Task: estimate the ωB97X-D3(BJ) result for gaseous ClF4 (name: chlorine tetrafluoride).
Answer: Cl-F distance (center to ligand) 1.680 Å, smallest F-Cl-F angle 89 degrees and largest F-Cl-F angle 163 degrees